Al3BMo8 (P422, no. 89) by r²SCAN -> density of electronic states g(E) within roughly 0.4 eV on either side of the Fermi level 0.652 states/eV per atom
CaNiRuSi2 (I-4m2, no. 119) by LAK -> V/N 16.2 Å^3/atom
Ca2CsRbSb2 (P4mm, no. 99) by GGA-PBEsol -> C33 29.22 GPa, C44 5.92 GPa, VRH Poisson's ratio 0.286, polycrystalline longitudinal elastic wave velocity vl 2.926 km s⁻¹, polycrystalline transverse sound velocity 1.601 km s⁻¹, ΘD (elastic) 154.5 K
Cu3Au-type Pt3V, +1% [111] uniaxial strain by HSE -> calculated band-gap energy 0.00 eV
AgCOsY2 (P4/mmm, no. 123) by MS-PBEl -> heat of formation -0.38 eV/atom
Mg2O6SrTe (R-3, no. 148), pressure: 7.5 GPa by r2SCAN+D4 -> total (electronic + ionic) dielectric constant 10.5
As2S6Ti (R3, no. 146), (0001) biaxial strain, ε = -0.75% by HSE06+D3 -> calculated smallest valence-to-conduction band gap at the same k-point 2.290 eV, energy relative to the unstrained structure 1.010 meV per atom, mean biaxial stress (tension positive) -0.653 GPa
GeRu5Si4 (P4/mmm, no. 123) by WC (remark: doubtful: the k-mesh, or the interpolation on it, may be too coarse) -> density of electronic states g(E) within roughly 0.2 eV on either side of the Fermi level 0.105 states/eV per atom